{"formula": "LaTi3Bi4", "sg": "Fmmm, No. 69", "xc": "DFT-PBE", "volume per atom [Å³ per atom]": 24.9}
{"formula": "Pb2InIBr4", "sg": "I4/mcm, No. 140", "xc": "r2SCAN+rVV10", "volume per atom [Å³ per atom]": 32.2}
{"formula": "K2CdSiTe4", "sg": "I-42m", "xc": "r2SCAN+rVV10", "volume per atom [Å³ per atom]": 32.5}
{"formula": "MgRhBi", "sg": "Pnma, No. 62", "xc": "DFT-r2SCAN", "volume per atom [Å³ per atom]": 19.8}
{"formula": "Co2I3Cl", "sg": "I41/acd", "xc": "r2SCAN+rVV10", "volume per atom [Å³ per atom]": 34.5}
{"formula": "AgBiSn2Se4", "sg": "R-3m", "xc": "r2SCAN+rVV10", "volume per atom [Å³ per atom]": 25.9}
{"formula": "OsNCl3", "sg": "P4_2nm, No. 102", "xc": "rev-vdW-DF2", "volume per atom [Å³ per atom]": 21.6}
{"formula": "NaCo2Se2", "sg": "P-3m1, No. 164", "xc": "DFT-r2SCAN", "volume per atom [Å³ per atom]": 19.4}
{"formula": "Ru2P2SeS", "sg": "P2_1, No. 4", "xc": "DFT-r2SCAN", "volume per atom [Å³ per atom]": 15.9}
{"formula": "Sr2VSiO6", "sg": "Fm-3m", "xc": "DFT-r2SCAN", "volume per atom [Å³ per atom]": 10.6}
{"formula": "CsNbCl6 (caesium hexachloroniobate(V))", "sg": "R-3m, No. 166", "xc": "DFT-r2SCAN", "volume per atom [Å³ per atom]": 31.4}
{"formula": "Na2Fe3O6", "sg": "P-1, No. 2", "xc": "DFT-r2SCAN", "volume per atom [Å³ per atom]": 11.4}